Simulation summary

We ran DFT (PBE) on In<sub>Cd</sub> in cubic CdPt<sub>3</sub> [Pm-3m] (on 1 of 8 sublattice sites) (remark: doubtful: it includes the strain energy of another functional's geometry) and found that its substitution energy is -0.80 eV.

We ran PBE+D3(BJ) on Pb substituting for Ga in zinc-blende GaSb [F-43m] (1 in 16) (remark: doubtful: it includes the strain energy of another functional's geometry) and found that its substitution energy is 0.94 eV.